DFT results

barium scandium zinc germanide BaScZn$_{2}$Ge$_{2}$ [No. 164] / GGA-PBEsol / Poisson's ratio ν$_{H}$ in the Hill approximation: 0.240 / polycrystalline longitudinal sound velocity: 4.329 km/s / isotropic aggregate V$_{S}$: 2.532 km/s / Debye temperature from elastic wave velocities: 301.6 K
Ba-La-Pd compound BaLa$_{3}$Pd [No. 221] / GGA-PBEsol / Poisson's ratio ν$_{H}$ in the Hill approximation: 0.411 / polycrystalline longitudinal sound velocity: 2.780 km/s / isotropic aggregate V$_{S}$: 1.081 km/s / Debye temperature from elastic wave velocities: 107.6 K
Zr6InZn [Pm-3] / GGA-PBEsol / Poisson's ratio ν$_{H}$ in the Hill approximation: 0.264 / polycrystalline longitudinal sound velocity: 5.066 km/s / isotropic aggregate V$_{S}$: 2.870 km/s / Debye temperature from elastic wave velocities: 345.7 K
SnSb$_{2}$O$_{6}$ [No. 15] / GGA-PBEsol / Poisson's ratio ν$_{H}$ in the Hill approximation: 0.242 / polycrystalline longitudinal sound velocity: 5.289 km/s / isotropic aggregate V$_{S}$: 3.087 km/s / Debye temperature from elastic wave velocities: 435.2 K